DFT results

HSE06 run on Heusler HfPd2Sn (space group Fm-3m), (110) surface, 9.2 Å film (remark: doubtful: it includes the strain energy of another functional's geometry) finished: surface energy = 1.45 J/m2
r²SCAN run on TaIrZn2 (space group F-43m), (110) surface, 6.5 Å film finished: surface energy = 1.95 J/m2
LDA run on Zr2Ge (space group P4/nmm), (001) surface, 7.7 Å film (remark: doubtful: it includes the strain energy of another functional's geometry) finished: surface energy = 1.88 J/m2
PBEsol run on tin(IV) sulfide(110) surface (space group I-42d), 8.1 Å thick layer finished: surface energy = 0.59 J/m2